{"formula": "barium hafnium selenide (BaHfSe3)", "sg": "I4/mcm, no. 140", "xc": "DFT (r2SCAN)", "remark": "doubtful", "hole effective mass m_h* harmonically averaged over directions [m_e]": 0.298}
{"formula": "NaCl-type lutetium bismuthide", "case": "uniaxially strained by -0.5% along [001]", "xc": "DFT-PBEsol", "remark": "without LO-TO splitting", "highest optical phonon frequency at Γ [1/cm]": 124}
{"formula": "Cs2SnClBr5", "sg": "I4mm, no. 107", "xc": "hybrid DFT (HSE06)", "calculated band gap [eV]": 2.6}
{"formula": "In4GaP4Bi", "sg": "R3m, no. 160", "case": "-1% (0001) biaxial strain", "xc": "PET-MAD-S 1.6 (machine-learned potential)", "E_strain [meV/atom]": 1.931, "average in-plane normal stress (+ tensile, − compressive) [GPa]": -1.145}
{"formula": "vanadium nickel telluride (VNi2Te6)", "sg": "C2/m, no. 12", "xc": "hybrid DFT (HSE06)", "remark": "doubtful: it includes the strain energy of another functional's geometry", "ΔH_f [eV atom⁻¹]": -0.4}
{"formula": "MgZn5Se2Te4", "sg": "P3m1, no. 156", "case": "-1.2% (0001) biaxial strain", "xc": "hybrid DFT (HSE06)", "lattice strain Δd/d_0 of the (0001) planes [%]": 0.715}
{"formula": "La2CoIr3B4C2", "sg": "C222, no. 21", "xc": "SevenNet-l3i5 (machine-learned potential)", "lowest optical phonon frequency at Γ (imaginary shown as negative) [1/cm]": 72.17}
{"formula": "zirconium iridium silicide (ZrIr2Si3)", "sg": "I4/mmm, no. 139", "xc": "SevenNet-l3i5 (machine-learned potential)", "remark": "without LO-TO splitting", "highest optical phonon frequency at Γ [1/cm]": 508}
{"formula": "AgHf2N3", "sg": "P-3m1", "case": "on the lattice of NaHf2N3", "xc": "DFT (LDA)", "calculated minimum vertical band gap [eV]": 1.720}
{"formula": "BaSrZrTiO6", "sg": "F-43m", "case": "+4.5% uniaxial strain along [001]", "xc": "DFT (r2SCAN)", "E_strain [meV/atom]": 20.27, "uniaxial stress (tension positive) [GPa]": 10.23}
{"formula": "In4SeS", "sg": "Amm2", "case": "+0.5% biaxial strain in the (001) plane", "xc": "DFT (r2SCAN)", "a-axis length [Å]": 6.059, "unit-cell parameter b [Å]": 4.058, "unit cell dimension c [Å]": 12.69, "D_calc [g/cm3]": 6.072, "mean nearest-neighbour distance [Å]": 2.826, "shortest In–X distance (X in the first shell) [Å]": 2.784}
{"formula": "Fe-Pd-Pt compound FePd4Pt4", "sg": "C2/m, no. 12", "xc": "DFT (r2SCAN)", "magnetic moment per atom [μB per atom]": 0.6}
{"formula": "HfFeBC", "sg": "P4/nmm, no. 129", "case": "+1.5% (001) biaxial strain", "xc": "r2SCAN+SOC", "remark": "not the ground state", "electronic density of states near the Fermi level (within about 0.2 eV) [states/eV per atom]": 0.284, "maximum local spin moment [μB]": 1.646, "maximum absolute local orbital moment [μB]": 0.037}
{"formula": "Ta2O5 (tantala)", "sg": "C2/m, no. 12", "case": "+3% [001]/[010] shear strain", "experimental value": "unstrained Ta2O5 (phase not stated): refractive index = 2.24 (single crystal, at 514.5 nm)", "xc": "hybrid DFT (HSE06)", "energy at which optical absorption first reaches 10 per micrometre [eV]": 5.214, "reflectivity at 589 nm [%]": 8.615, "real part of the complex refractive index at 589 nm": 1.831, "589 nm extinction coefficient": 0.000, "real part of the complex refractive index at 193 nm": 2.079, "193 nm extinction coefficient": 0.582}
{"formula": "kesterite copper zinc tin sulfide", "case": "+1.6% (110) biaxial strain", "xc": "DFT-PBEsol", "E_strain [meV/atom]": 4.039, "average in-plane normal stress (+ tensile, − compressive) [GPa]": 2.148}
{"formula": "PdTe2Br6", "sg": "P-1, no. 2", "xc": "HSEsol", "calculated minimum vertical band gap [eV]": 2.443, "hole effective mass m_h* harmonically averaged over directions [m_e]": 1.488}
{"formula": "U-Re-Os-Al compound U4ReOsAl6", "sg": "P-3m1, no. 164", "case": "uniaxially strained by +1.5% along [0001]", "xc": "DFT (r2SCAN)", "remark": "doubtful", "atomic volume [Å3/atom]": 19}
{"formula": "iridium platinum silver oxide (IrPt2AgO6)", "sg": "R3, no. 146", "xc": "DFT-PBEsol", "atomic volume [Å3/atom]": 12}
{"formula": "HT-TiPtGe", "case": "-0.75% (001) biaxial strain", "xc": "DFT-PBEsol", "remark": "doubtful: the average over energy may be far from the value at the Fermi level itself, and can even change the other way", "electronic density of states near the Fermi level (within about 0.4 eV) [states/eV per atom]": 0.451}
{"formula": "ScGeSbS4", "sg": "R3m, no. 160", "xc": "r2SCAN+rVV10", "D_calc [g/cm3]": 3.884, "mean nearest-neighbour distance [Å]": 2.558, "a-axis length [Å]": 3.740, "unit cell dimension c [Å]": 38.92, "mean radius of the first coordination shell around the sulfur site [Å]": 2.647}
{"formula": "C6H6BFO2", "sg": "P21/c", "case": "+2% biaxial strain in the (010) plane", "xc": "rVV10", "remark": "doubtful", "electron effective mass [m_e]": 2.87}
{"formula": "Sr-Pd-Ga-Al compound SrPd2GaAl", "sg": "I-4m2, no. 119", "xc": "DFT (LDA)", "electronic density of states near the Fermi level (within about 0.2 eV) [states/eV per atom]": 0.493}
{"formula": "Ge3Cl2Br4", "sg": "P-3m1, no. 164", "xc": "r2SCAN+rVV10", "atomic volume [Å3/atom]": 28}
{"formula": "Heusler TiRu2Al", "xc": "DFT (r2SCAN)", "bulk elastic modulus [GPa]": 226}